First-principles data

Mg3Zn7Te10 (space group P-4m2) by PBEsol -> density 5.09 g/cm³
brucite-type H2NiO2 by PBE -> density 3.76 g/cm³, decomposition energy (negative if stable) 133 meV atom⁻¹, cohesive energy (E_coh) 3.94 eV per atom; vs lab value: density = 3.97 g/cm³ (β)
Cl2H2P (space group P1, triclinic), spin polarisation off by r2SCAN+D4 -> density 1.79 g/cm³
HSSc (space group P-6m2, hexagonal) by r2SCAN+rVV10 -> density 3.50 g/cm³, decomposition energy (negative if stable) -77 meV atom⁻¹, cohesive energy (E_coh) 4.82 eV per atom
Ag2Na2SnTe4 (space group C2/m, monoclinic) by r2SCAN -> density 5.30 g/cm³, decomposition energy (negative if stable) 31 meV atom⁻¹, cohesive energy (E_coh) 2.72 eV per atom
MgVO3 (space group C2/m) by r2SCAN+U -> density 3.18 g/cm³, decomposition energy (negative if stable) 48 meV atom⁻¹
CsFeS2 (space group Immm) by PBE -> density 3.53 g/cm³, decomposition energy (negative if stable) -59 meV atom⁻¹, cohesive energy (E_coh) 3.84 eV per atom; vs lab value: density = 3.64 g/cm³ (X-ray density, X-ray diffraction)
CoIn4SrZn (space group P4/mmm, tetragonal) by r2SCAN -> density 6.92 g/cm³, decomposition energy (negative if stable) 174 meV atom⁻¹, cohesive energy (E_coh) 2.64 eV per atom, total DOS at the Fermi energy 0.52 per eV per atom